First-principles data

crystal, space group, system, functional, remark, result
Hf1 O4 W1, "C2/m, No. 12", -, HSE06 hybrid DFT, -, calculated lowest direct bandgap 0.812 eV
Cu1 Gd1 O2, "P6₃/mmc, No. 194", -, GGA-PBEsol, -, net spin moment 1.75 μB/atom
In2 La1 Pd1 Pt1, "P4/nmm, No. 129", +2.25% [110]/[001] shear strain, GGA-PBEsol, doubtful, ⟨dNN⟩ 2.782 Å; shortest center-to-vertex distance in the Pt coordination polyhedron 2.665 Å; first-shell Pt bond distance (max.) 2.803 Å
C₅H₄P₂O₃Se₂, "P1̄, No. 2", at 2 GPa, r2SCAN+D3(BJ), -, atomic volume 13.0 Å^3/atom
C5BCl2MnO5, Fdd2, at 3 GPa, optB88-vdW, -, electron effective mass m* 1.84 m₀
Eu3TiPt4, P4/mmm, -, PET-OMat-S (machine-learned potential), -, isotropic shear modulus μ (Hill approximation) 26.68 GPa; VRH-averaged elastic modulus E 72.97 GPa; single-crystal elastic constant C11 112.3 GPa; single-crystal elastic constant C12 82.22 GPa; single-crystal elastic constant C13 75.08 GPa; single-crystal elastic constant C33 140.4 GPa
cubic antiperovskite Ba₃SnO, -, under biaxial strain of +3% in the (001) plane, SCAN+rVV10, -, calculated bandgap 0.00 eV
ordered Hg₀.₅Cd₀.₅S₀.₅Te₀.₅, "R3m, No. 160", under biaxial strain of +2% in the (0001) plane, PET-OMat-S (machine-learned potential), without LO-TO splitting, highest optical phonon frequency at Γ 238 1/cm
Cs2 Si1 Zn1, "Cmcm, No. 63", under biaxial strain of -1% in the (001) plane, HSEsol+SOC, -, calculated lowest direct bandgap 0.952 eV; hole eff. mass (directional harmonic avg.) 0.618 m₀
Al3 Co1 Hf3 Pt2, "P6̄2m, No. 189", -, HSE06 hybrid DFT, -, ΔEf -0.92 eV/atom
2H-TaSe₂, "P6₃/mmc, No. 194", -, rev-vdW-DF2, -, DOS within ~0.2 eV of EF 0.820 states/eV per atom
ordered In₀.₇₅Al₀.₂₅N, "Cm, No. 8", -, HSE06@PBE, -, calculated bandgap 1.33 eV
ZrTi5N8, Cmmm, -, GGA-PBEsol, -, atomic volume 10.5 Å^3/atom
Cu1 Na1 S1, "P6₃/mmc, No. 194", -, r2SCAN meta-GGA, -, theoretical density 3.730 g/cc; ⟨dNN⟩ 2.505 Å; length of lattice vector a 3.898 Å; cell length c 8.023 Å; mean distance d_avg of the 2 nearest atoms from the Na site 3.015 Å
Zr3SSe2Te3, P3m1, -, HSE06 hybrid DFT, doubtful, calculated lowest direct bandgap 0.942 eV
Ga1 Hf2 N1, "P6₃/mmc, No. 194", -, PET-OMat-S (machine-learned potential), -, wavenumber of the lowest-lying optical phonon at the Brillouin zone centre (negative if imaginary) 54.56 1/cm